Simulation summary

Q: What does hybrid DFT (HSE06) give for a v_{Si} center in orthorhombic Zn2SnSiN4 in Pmn2_1?
A: The (2+/+) defect level above the top of the valence band is 1.26 eV, the (2+/+) defect level below the bottom of the conduction band is 1.29 eV, the (+/0) defect level above the top of the valence band is 1.67 eV and the (+/0) defect level below the bottom of the conduction band is 0.88 eV.

Q: What does r²SCAN with HSE06 band edges give for Mg on Lu's site in Lu3B5O12 in Pmna (site 8i at 0.14 0.0 0.31, in the growth that favours it most) (remark: further charges may be stable)?
A: The defect formation energy ΔHD,q (q = 0, EF = EV) is 1.34 eV and the defect formation energy ΔHD,q (q = -1, EF = EV) is 2.72 eV.

Q: What does hybrid DFT (HSE06) give for a N_{Al} center in monoclinic Ga3AlN4 in Cm?
A: The (−/2−) defect level above the top of the valence band is 3.58 eV and the (−/2−) defect level below the bottom of the conduction band is 0.15 eV.

Q: What does r²SCAN with HSE06 band edges give for a Si_{Li} center in orthorhombic LiSi2N3 in Cmc2_1?
A: The (3+/2+) defect level above the top of the valence band is 2.71 eV, the (3+/2+) defect level below the bottom of the conduction band is 3.80 eV, the (2+/+) defect level above the top of the valence band is 2.83 eV, the (2+/+) defect level below the bottom of the conduction band is 3.68 eV, the (+/0) defect level above the top of the valence band is 3.83 eV and the (+/0) defect level below the bottom of the conduction band is 2.67 eV.

Task: estimate the hybrid DFT (HSE06) result for a nearest-neighbor O_{i}–W_{Hf} pair in baddeleyite-type hafnium oxide (remark: the host may rearrange around W_Hf–O_i(-4); some electrons of W_Hf(-3) may be the host's own).
Answer: E_bind (energy cost of separating the pair) for n-type limit, EF = Ec -0.25 eV

Task: estimate the r²SCAN with HSE06 band edges result for Ni on Cu's site in BaCu2Se2 in Pnma (site 4c at 0.08 0.25 0.46, in the growth that favours it most).
Answer: formation energy with the Fermi level at midgap 0.74 eV

Task: estimate the r²SCAN with HSE06 band edges result for interstitial H in cristobalite-type BAsO4 in I-4 (in the growth that favours it most).
Answer: formation energy with the Fermi level at midgap 1.12 eV

Q: What does DFT (r2SCAN) give for a (010)-oriented surface of monoclinic Ni5O4(AsO4)2 in C2/m (terminated by Ni2O4 over NiO4As2)?
A: The mean of the two principal surface stresses (tension positive) is 2.0 N/m.